Calculated properties

- CaSe2O5 (calcium diselenite) (C2/c), (001) surface, 8.0-Å-thick slab: HSE calculated smallest direct gap 5.200 eV